Computed values

[r2SCAN+rVV10] amorphous Sb₀.₄₈Te₀.₃Ge₀.₂₂ (remark: a learned potential made the glass): density = 5.865 g/cm³, Young's modulus = 29.942 GPa, mean coordination = 3.043, mean bond length = 2.789 Å, formation energy = 0.091 eV/atom
[r2SCAN+rVV10] amorphous Si₀.₃₇B₀.₃₄Y₀.₂₉Ox (remark: a learned potential made the glass): harmonic heat capacity (500 K) = 0.794 J/(g K), harmonic heat capacity (600 K) = 0.843 J/(g K)
[r2SCAN+rVV10] amorphous Ta₀.₅₇Hf₀.₃₆Si₀.₀₇Ox (remark: a learned potential made the glass): harmonic heat capacity (500 K) = 0.349 J/(g K), harmonic heat capacity (600 K) = 0.362 J/(g K)
[r2SCAN+rVV10] amorphous Al₀.₇₃Si₀.₂₂Ba₀.₀₅Ox (remark: a learned potential made the glass): Cahill-Pohl minimum thermal conductivity at 300 K = 1.2 W/(m K), Cahill-Pohl minimum thermal conductivity at high temperature = 1.5 W/(m K), longitudinal speed of sound = 6.62 km/s, transverse speed of sound = 3.78 km/s
[r2SCAN with HSE06's shift] amorphous Ge₀.₃₈Te₀.₂₉Si₀.₂₅Se₀.₀₈ (remark: a learned potential made the glass; this method failed a lab check: Tauc gap, between like materials): calculated Tauc gap = 0.723 eV
[a learned potential] amorphous As₀.₄₅S₀.₂₃₄Te₀.₁₇₆Ge₀.₁₄: density = 4.236 g/cm³, number density = 34.536 atoms/nm³, mean coordination = 2.761
[r2SCAN+rVV10] amorphous Te₀.₅₂S₀.₄₃Ge₀.₀₅ (remark: a learned potential made the glass; this method failed its lab check; its conductivities tend to be low): Allen-Feldman thermal conductivity (600 K) = 0.137 W/(m K)
[r2SCAN with HSE06's shift] amorphous La₀.₅₉Lu₀.₃₁Hf₀.₁Ox (remark: a learned potential made the glass): calculated Tauc gap = 4.988 eV, refractive index at 633 nm = 2.052
[r²SCAN] amorphous InGaZnO4, interstitial Mg, mean over sites, Fermi level at the valence band's top, against hcp Mg (remark: the same calculation in HSE06 failed its lab check; a learned potential made the glass): formation energy (charge +2) = -5.54 eV
[r2SCAN+rVV10] amorphous Si₀.₅₉Mg₀.₃₃Al₀.₀₈Ox (remark: a learned potential made the glass): electronic dielectric constant = 2.45, static dielectric constant = 6.21
[r2SCAN+rVV10] amorphous titanium tellurium oxide (Ti/(Ti+Te) = 0.13) (remark: a learned potential made the glass): Cahill-Pohl minimum thermal conductivity at 300 K = 0.61 W/(m K), Cahill-Pohl minimum thermal conductivity at high temperature = 0.64 W/(m K), longitudinal speed of sound = 3.31 km/s, transverse speed of sound = 1.87 km/s
[r2SCAN+rVV10] amorphous Ti38Zr30Nb19Si13 oxide (remark: a learned potential made the glass): harmonic heat capacity (100 K) = 0.206 J/(g K), harmonic heat capacity (150 K) = 0.327 J/(g K), harmonic heat capacity (200 K) = 0.423 J/(g K), harmonic heat capacity (250 K) = 0.496 J/(g K), harmonic heat capacity (300 K) = 0.551 J/(g K), harmonic heat capacity (400 K) = 0.625 J/(g K)
[HSE06] amorphous lanthanum-oxygen (40 at.% La and 60 at.% O), B interstitial defect (remark: this method failed its lab check; a learned potential made the glass; the carrier often lies away from the defect): standard deviation over sites of the transition level above valence band (+3/+2) = 0.32 eV, standard deviation over sites of the transition level above valence band (+2/+1) = 0.20 eV
[r2SCAN+rVV10] amorphous Sn56Si20Mg19Ga5 oxide (remark: a learned potential made the glass; this method failed its lab check; its conductivities tend to be low): Allen-Feldman thermal conductivity (600 K) = 0.882 W/(m K)
[r2SCAN+rVV10] amorphous Zn₀.₅₇Si₀.₂₂Sn₀.₂₁Ox (remark: a learned potential made the glass): density = 5.103 g/cm³, Young's modulus = 96.772 GPa, mean coordination of the cations = 4.549, mean bond length = 1.939 Å, formation energy = -2.001 eV/atom
[r2SCAN+rVV10] amorphous Ta50Ti30La20 oxide (remark: a learned potential made the glass): Cahill-Pohl minimum thermal conductivity at 300 K = 0.85 W/(m K), Cahill-Pohl minimum thermal conductivity at high temperature = 0.93 W/(m K), longitudinal speed of sound = 4.52 km/s, transverse speed of sound = 2.42 km/s